Simulation summary

We ran r2SCAN with spin–orbit coupling on monoclinic Sb2SeS2 (C2/m) (remark: The undoped crystal's own electrons and holes change the coefficient by 10 μV/K or more up to 10¹⁸ per cm³ at 900 K, and the second set's often at heavier doping and lower temperature too. Those values hang on the gap, and on giving electrons and holes the same relaxation time. r2SCAN usually makes a gap too narrow. HSE06 gives these bands a gap of 1.36 eV) and found that its ni at 600 K is 3.1e+15 cm^-3 and its ni at 900 K is 2.2e+17 cm^-3. When MgZnTe2 (I-42d) is calculated with r2SCAN and r2SCAN+rVV10, the highest polar LO phonon frequency is 282 1/cm.